amorphous SiC:H dielectric whose H atomic fraction is 42% (represented by Si40C44H60), one NH3 molecule, at one cell's bottleneck, in a ring of 9 Si and 9 C atoms, centred 1.17 Å from the nearest atom of the undisturbed glass, closest contact H to H 1.51 Å
functional: r²SCAN on r²SCAN+rVV10 geometries
remark: not checked against measurements; the glass is a bond-switching model; a lower path may be missing
activation energy of permeability (peak of the lowest-barrier path across the glass, gas-phase reference): 1.95 eV
diffusion barrier (highest point on the lowest-barrier path through the glass, relative to the lowest-energy site): 1.93 eV

compacted amorphous SiO2, one Ar atom
functional: PBE0-D3(BJ) on r²SCAN+rVV10 geometries
remark: not checked against measurements; the glass is a bond-switching model
energy barrier for permeation from the gas phase to the highest saddle point on the most favourable path through the glass, median across 5 simulation cells: 2.29 eV
median Ea for diffusion (highest transition state on the easiest route through the glass vs. the most stable site, n = 5 cells): 2.16 eV

amorphous Ga2O3, one H2 molecule, at one cell's bottleneck, in a ring of 4 Ga and 4 O atoms, centred 1.56 Å from the nearest atom of the undisturbed glass, closest contact H to O 1.94 Å
functional: PBE0-D3(BJ) on r²SCAN+rVV10 geometries
remark: not checked against measurements; a learned potential made the glass; for the intact gas, which may also react with the glass
activation energy of permeability (peak of the lowest-barrier path across the glass, gas-phase reference): 1.87 eV
diffusion barrier (highest point on the lowest-barrier path through the glass, relative to the lowest-energy site): 1.86 eV

a-SiN:H with 20 at.% H (Si44N62H26 model), one NO molecule, at one cell's bottleneck, centred 1.28 Å from the nearest atom of the undisturbed glass, closest contact O to H 2.04 Å
functional: rev-vdW-DF2 on r²SCAN+rVV10 geometries
remark: not checked against measurements; the glass is a bond-switching model; the search can miss sites where the gas takes an electron or reacts; for the intact gas, which may also react with the glass; the gas reacts beyond the saddle
activation energy of permeability (peak of the lowest-barrier path across the glass, gas-phase reference): 2.57 eV
diffusion barrier (highest point on the lowest-barrier path through the glass, relative to the lowest-energy site): 3.05 eV

FSG (SiOF) with 7 at.% F (modeled as Si36F8O68), one N2 molecule, at one cell's bottleneck, centred 2.49 Å from the nearest atom of the undisturbed glass, closest contact N to F 2.69 Å
functional: rev-vdW-DF2 on r²SCAN+rVV10 geometries
remark: not checked against measurements; the glass is a bond-switching model
activation energy of permeability (peak of the lowest-barrier path across the glass, gas-phase reference): 0.31 eV
diffusion barrier (highest point on the lowest-barrier path through the glass, relative to the lowest-energy site): 0.53 eV

hydrogenated amorphous carbon (a-C:H) with 36% H (modelled as C96H54), one He atom, at one cell's bottleneck, in a ring of 23 C atoms, centred 1.66 Å from the nearest atom of the undisturbed glass, closest contact He to H 1.74 Å
functional: r²SCAN on r²SCAN+rVV10 geometries
remark: not checked against measurements; the glass is a bond-switching model
activation energy of permeability (peak of the lowest-barrier path across the glass, gas-phase reference): 0.55 eV
diffusion barrier (highest point on the lowest-barrier path through the glass, relative to the lowest-energy site): 0.50 eV

Si27C18O45H54 supercell representing low-k OSG (SiCOH) with 2 terminal methyls per 3 Si, one HCl molecule, at one cell's bottleneck, centred 1.82 Å from the nearest atom of the undisturbed glass, closest contact H to H 2.24 Å
functional: r²SCAN on r²SCAN+rVV10 geometries
remark: not checked against measurements; the glass is a bond-switching model; a lower path may be missing
activation energy of permeability (peak of the lowest-barrier path across the glass, gas-phase reference): 0.27 eV
diffusion barrier (highest point on the lowest-barrier path through the glass, relative to the lowest-energy site): 0.51 eV

SiOₓ glass (x = 1.75, simulated as Si40O70), one Ar atom, at one cell's bottleneck, in a ring of 7 Si and 6 O atoms, centred 2.17 Å from the nearest atom of the undisturbed glass, closest contact Ar to O 2.62 Å
functional: rev-vdW-DF2 on r²SCAN+rVV10 geometries
remark: not checked against measurements; the glass is a bond-switching model
activation energy of permeability (peak of the lowest-barrier path across the glass, gas-phase reference): 1.62 eV
diffusion barrier (highest point on the lowest-barrier path through the glass, relative to the lowest-energy site): 1.87 eV

hydrogenated amorphous Si network (H12Si108) in which 10% of the atoms are H, one H2O molecule
functional: rev-vdW-DF2 on r²SCAN+rVV10 geometries
remark: not checked against measurements; a learned potential made the glass; for the intact gas, which may also react with the glass; in some cells the gas is partly an ion, which semilocal DFT favours, or a lower path may be missing, or what the saddle joins is unconfirmed, or one of the path's saddles is unconfirmed, so the barrier may be too low
energy barrier for permeation from the gas phase to the highest saddle point on the most favourable path through the glass, median across 5 simulation cells: 2.50 eV
median Ea for diffusion (highest transition state on the easiest route through the glass vs. the most stable site, n = 5 cells): 3.07 eV

vitreous Nb2O5, one Ar atom, at one cell's bottleneck, in a ring of 5 Nb and 5 O atoms, centred 1.91 Å from the nearest atom of the undisturbed glass, closest contact Ar to O 2.48 Å
functional: r²SCAN+rVV10
remark: not checked against measurements; a learned potential made the glass; bonds of the glass change
activation energy of permeability (peak of the lowest-barrier path across the glass, gas-phase reference): 2.82 eV
diffusion barrier (highest point on the lowest-barrier path through the glass, relative to the lowest-energy site): 2.77 eV
zero-point energy correction to the permeation barrier: 0.03 eV

Si32P4O74 model of phosphosilicate glass with one phosphorus atom per eight silicon atoms, one NO molecule, at one cell's bottleneck, in a ring of 9 Si, 1 P and 10 O atoms, centred 1.48 Å from the nearest atom of the undisturbed glass, closest contact N to O 2.53 Å
functional: r²SCAN+rVV10
remark: not checked against measurements; the glass is a bond-switching model; the search can miss sites where the gas takes an electron or reacts
activation energy of permeability (peak of the lowest-barrier path across the glass, gas-phase reference): 0.65 eV
diffusion barrier (highest point on the lowest-barrier path through the glass, relative to the lowest-energy site): 1.05 eV
zero-point energy correction to the permeation barrier: 0.05 eV

amorphous SiOCN with 11 at.% H (Si40O40N18C10H14 model), one Cl2 molecule, at one cell's bottleneck, in a ring of 8 Si, 1 C, 2 N and 5 O atoms, centred 2.14 Å from the nearest atom of the undisturbed glass, closest contact Cl to H 2.41 Å
functional: r²SCAN on r²SCAN+rVV10 geometries
remark: not checked against measurements; the glass is a bond-switching model; for the intact gas, which may also react with the glass
activation energy of permeability (peak of the lowest-barrier path across the glass, gas-phase reference): 0.99 eV
diffusion barrier (highest point on the lowest-barrier path through the glass, relative to the lowest-energy site): 0.99 eV